DFT results

| Compound | Symmetry | System | Theory | Ionization potential [eV] |
|---|---|---|---|---|
| CdSSeZn (010) | #6 | film 10.1 angstroms in thickness | HSE06 | 6.44 |
| Ge₂Se₂SnTe (110) | #36 | film 11.4 angstroms in thickness | HSE06 | 4.70 |
| Au₂BrCs₃ (110) | #123 | film 8.9 angstroms in thickness | r2SCAN | 4.19 |
| AuCsTe (001) | #51 | film 21.8 angstroms in thickness | r2SCAN | 3.58 |